Calculated properties

(111) cleavage through a layer of interstitial N in Si in Fd-3m (N coverage 1.95 atoms nm⁻² or 1 per 4 primitive 1×1 cells, no net cell charge, cleavage through a 2.36 Å interlayer gap, N on the relaxed free surface after separation) was studied in r2SCAN meta-GGA (remark: may depend on the slab's thickness; may be a surface state), where its depth of the highest filled level below the vacuum level (of the face with N) equals 5.04 eV.